Calculated properties

Mg<sub>2</sub>AsI [#160], (11-20) surface, 4.5 Å thin film | PBE+D3 | CBM depth below vacuum 3.2 eV
In2TeSe [P63mc], sheet, 2 layers | LDA (remark: doubtful) | CBM depth below vacuum 4.7 eV
TiSiO<sub>4</sub> [#65], (100) surface, 9.4 Å thin film | BLYP | CBM depth below vacuum 6.6 eV
LaYO<sub>3</sub> [#11], (010) surface, 7.6 Å thin film | LDA | CBM depth below vacuum 1.7 eV
AgAlTe<sub>2</sub> [#122], (110) surface, 11.0 Å thin film | HSE06@PBE | CBM depth below vacuum 3.8 eV
alpha-cristobalite-like CO<sub>2</sub>, (100) surface, 8.1 Å thin film | SCAN | CBM depth below vacuum 3.4 eV
Bi2Sb2SeTe5 [C2/m], sheet, 2 layers | HSE06@PBE | CBM depth below vacuum 4.4 eV
c-BN, (110) surface, 9.0 Å thin film | PBE | CBM depth below vacuum 4.3 eV; vs expt.: BN (cubic, F-43m): electron affinity -0.3 eV